With WC, we obtain for La2InGaO6 [R-3] a conduction-band effective mass of 0.50 m₀.

With LDA, we obtain for AgGa3P2Se2 [P-4m2] a conduction-band effective mass of 0.07 m₀.